Compound  Space group  System  Theory  Remark  Result
an antiparallel bilayer of MoS2 in AbA AcA stacking  -  sites lettered from the bottom, anions in capitals  LDA  not checked against measurements  energy relative to AbA BaB stacking 68.55 meV per unit cell; interlayer spacing between the facing atomic planes 3.610 Å
EtOH adsorbed on bare TiN(100)  -  molecular adsorbate, areal density 0.86 nm⁻²  r2SCAN+rVV10  -  deformation energy of the surface 0.06 eV; deformation energy of the adsorbate 0.01 eV; interaction energy of the deformed adsorbate and surface -0.97 eV; nonlocal dispersion term of the adsorption energy -0.28 eV
gaseous Mo(EtCp)2⁺  -  cation of: bis(ethylcyclopentadienyl)molybdenum  ωB97M-V//ωB97X-D3(BJ)  -  ground-state spin multiplicity 4
O vacancy with added H near the amorphous SiO2/amorphous InGaZnO4 interface (model 2)  -  a-SiO2 side of interface 1, d = 1.7 Å  r²SCAN  one site in one model; includes a wider rearrangement of the stack; the passivant doesn't stay bonded at the defect; an unsure charge correction; not checked against measurements  binding energy (positive if bound) relative to interstitial H 5.0 Å into the amorphous SiO2 (Fermi level at the VBM of amorphous InGaZnO4) 1.64 eV
a free-standing (111) film of 5 cation layers cut from non-polar orthorhombic (Pbcn) Hf0.5Zr0.5O2  -  indexed on a 4.9 × 5.7 × 5.2 Å cell, Hf and Zr in alternate planes, with 4 H2O taken up on each face per 48 Å² cell  r2SCAN+rVV10  not checked against measurements; some molecules are loosely bound and turn easily; sensitive to the arrangement of H  spacing between cation layers 1 and 2 (counted from the face with the higher vacuum level) 3.039 Å; spacing between cation layers 2 and 3 (counted from the face with the higher vacuum level) 3.039 Å; spacing between cation layers 3 and 4 (counted from the face with the higher vacuum level) 3.035 Å; spacing between cation layers 4 and 5 (counted from the face with the higher vacuum level) 3.037 Å
Si dangling bond backed by two C and one N near the nitrided SiO2/4H-SiC(11-20) interface  -  0.6 Å into the 4H-SiC from interface 1, total charge 0, reaction: Si• + HCl → Si-Cl + H  RPBE  one path at one site in one model; the start is hardly a minimum; the reactants have a lower arrangement; the products have a lower arrangement; not checked against measurements  reaction energy (final less initial state) -0.43 eV
freestanding (10-10)-oriented film of wurtzite ZnO (P63mc, 6 cation layers thick)  -  double-sided adsorption, 2 NH3 per side per (2×1) cell of 34 Å²  one-shot HSE06 on r2SCAN+rVV10 orbitals and geometries  not checked against measurements; sensitive to the arrangement of H  change in ionisation energy from the bare film (from the bulk band edge, mean of both faces) -1.73 eV
gas-phase ion-pair formation e⁻ + HfCl4(NCMe) → HfCl4⁻ + MeCN⁺ + e⁻  -  NCMe: acetonitrile  B2GP-PLYP-D3(BJ)//ωB97X-D3(BJ)  not checked against measurements  thermochemical threshold energy at 0 K 11.80 eV
amorphous 4:2:3 indium-gallium-zinc oxide  -  O atom (bonded to 1 In, 1 Ga and 2 Zn; 3.91 Å from the defect) at interstitial H (charge +1; as a hydroxyl; nearest metals Zn at 2.4 Å, In at 2.4 Å, In at 2.7 Å, In at 2.8 Å and In at 3.0 Å)  LAK on r2SCAN geometries  such values missed their lab check; a learned potential made the glass  quadrupole coupling C_Q of ¹⁷O -2.69 MHz
gaseous BeF2  -  name: beryllium difluoride  ωB97M-V without VV10//ωB97X-D3(BJ)  -  dipole moment 0.00 D
α-cristobalite SiO2(101) with 4.9 Si-CH3 per nm²  -  surface C atom (bonded to 3 H, and to C of the adsorbate; 1.0 Å above the adsorbate-free surface's top heavy atom) beside reacted hexafluorobutadiene (turned into C5H3F6 (with CH3 from the slab, on Si)), coverage 0.61 per nm²  HSE06 ΔSCF on r2SCAN+rVV10 geometries  its lab check passed, but had no case like this; other products may be lower  core-level C 1s binding energy (from the vacuum level of the adsorbate-free surface, calibrated to one measured line) 290.38 eV
Mo  No. 229  foreign W atom on the (110) crystal face, unreconstructed vicinal (5 4 -1) surface, steps along [1-11], terrace width 11.5 Å, one W per 8.1 Å of step length, W adatom attached to the step  PBEsol  -  magnetic moment of W 0.0 μB
amorphous 2:2:1 indium-gallium-zinc oxide  -  In atom (bonded to 6 O; 3.24 Å from the defect) at interstitial H (charge +1; as a hydroxyl; nearest metals Ga at 2.5 Å, Ga at 2.5 Å, In at 2.6 Å, Ga at 2.7 Å and In at 3.1 Å)  r²SCAN  such values missed their lab check, which had only other elements; a learned potential made the glass  quadrupole coupling C_Q of ¹¹⁵In -234 MHz; field-gradient asymmetry η 0.51
one Zn atom on free-standing monolayer GaS with one S vacancy in the upper face  -  where it lands from above, in a periodic sheet of 63 atoms  r2SCAN+rVV10  -  highest filled level relative to the vacuum (on the atom's side) -5.87 eV; lowest empty level relative to the vacuum (on the atom's side) -4.08 eV
low-density a-InGaZnO4 (ρ = 5.24 g/cm³)  -  O atom (bonded to 1 In and 2 Ga at 1.88 to 2.10 Å), no defects, quench #5  HSE06 on r2SCAN geometries  such values missed their lab check; a learned potential made the glass  quadrupole coupling C_Q of ¹⁷O 3.13 MHz
gas-phase dissociative ionization e⁻ + CH2=CMeCOOMe → CH3OCO⁺ + CH3CCH2 + 2 e⁻  -  parent molecule: methyl methacrylate  B2GP-PLYP-D3(BJ)//ωB97X-D3(BJ)  this method's mean absolute error is over its lab check's limit  thermochemical threshold energy at 0 K 11.59 eV
the gas-phase dissociation AlH2(tBu) → AlH2 + tBu  -  -  r2SCAN-D4//ωB97X-D3(BJ)  not checked against measurements  bond dissociation energy at 0 K 2.54 eV
amorphous gallium-zinc oxide (1:5 Ga:Zn)  -  Zn atom (bonded to 4 O; to 3 O without the defect; 3.63 Å from the defect) at an O vacancy holding one H (charge -1; as H on metal; the missing O was bonded to 4 Zn; nearest metals Zn at 1.8 Å, Zn at 1.8 Å, Zn at 2.2 Å, Zn at 2.7 Å and Zn at 3.3 Å)  r²SCAN  such values missed their lab check; a learned potential made the glass; metals trap two of the electrons, and in HSE06 such forms are almost never as stable as charge +1  quadrupole coupling C_Q of ⁶⁷Zn 21.8 MHz; field-gradient asymmetry η 0.14
Mo3Al8  No. 12  point defect V_Mo, site with mult. 2, site symm. 2/m, unit cell with beta = 101°  RPBE + dilute-defect thermodynamics with r2SCAN vibrations  the same calculation in r2SCAN missed its lab check on diffusion in compounds  log10 of the equilibrium concentration per lattice site at 400 °C (stoichiometric crystal) -11.3; log10 of the equilibrium concentration per lattice site at 400 °C (0.2 at.% excess Al) -4.2; log10 of the equilibrium concentration per lattice site at 400 °C (0.2 at.% excess Mo) -17.6
hydrogen interstitial in the subsurface region of Rh(111)  -  least strongly bound atom of the H adlayer (14.2 nm⁻², 8 per cell), lowest-energy site at a depth of up to 2.15 Å, other adatoms remaining on the surface  BEEF-vdW on rescaled rev-vdW-DF2 geometries  the same calculation in rev-vdW-DF2 missed its lab check on pure metals  energy relative to H on the surface 0.60 eV
beta-Si3N4  -  point defect As_N, ground-state structure at each charge state q  DD-r2SCAN  not checked against measurements  lowest principal value of the elastic dipole (positive if it expands the crystal) (charge +2, Fermi level at the valence band top) 1.7 eV; middle principal value of the elastic dipole (positive if it expands the crystal) (charge +2, Fermi level at the valence band top) 35.4 eV; highest principal value of the elastic dipole (positive if it expands the crystal) (charge +2, Fermi level at the valence band top) 35.4 eV
BN  F-43m  vacancy of B, charge -1, spin 1, about Cs symmetry, nucleus: B with 4 N at 1.51 to 1.60 Å, 3.04 Å from the atom with the most spin, mean of 2 alike  HSE06  in a test radical the isotropic part was over 25% off the all-electron value  principal ¹¹B hyperfine value (smallest in size) -2.60 MHz; principal ¹¹B hyperfine value (middle in size) -5.42 MHz; principal ¹¹B hyperfine value (largest in size) -6.15 MHz; core-polarization part of the isotropic ¹¹B hyperfine coupling 0.42 MHz
fcc Cu(111) / Al3-terminated C15 Al2Ca(111) junction  -  layers listed bottom to top, 19:4 commensurate supercell, up to 1.2% strain, close-packed directions misaligned by 23° between successive crystals  PBEsol  the same calculation in r2SCAN missed its lab check; an idealized interface; a layer is distorted or partly rebuilt  work of adhesion (between the lower Cu and the upper Al2Ca) 2.66 J/m²
Br⁺ elimination from AsClBr2⁺ in vacuum to yield AsClBr  -  -  ωB97M-V//ωB97X-D3(BJ)  not checked against measurements  dissociation energy at 0 K 4.23 eV